Calculated properties

Formula, Symmetry, Case, Theory, Substitution energy E_sub [eV]
cubic RhF3, Fd-3m, "O dopant on a F site (O_F), 1-in-24 replacement", r²SCAN, 1.5